formula	symmetry	case	functional	result
Pt3AgCu8	No. 12	-	EAM (force field)	K0 139 GPa
Au8In3	C2/m	-	r²SCAN	density of states within about 0.4 eV of the Fermi energy 0.292 states/eV per atom
V7Si	No. 139	-	GGA-PBEsol	density of states within about 0.2 eV of the Fermi energy 1.354 states/eV per atom; G_Hill 55.79 GPa; Hill-averaged Young's modulus 153.1 GPa; elastic constant C11 281.7 GPa; elastic constant C12 157.3 GPa; elastic constant C13 159.4 GPa
In4Ga3As7	P1	neutral Ga vacancy (site 3 of 3), 28-atom cell	r²SCAN	average nearest-neighbor outward relaxation at the defect site -0.164 angstrom; maximum change in position of a host atom 0.338 angstrom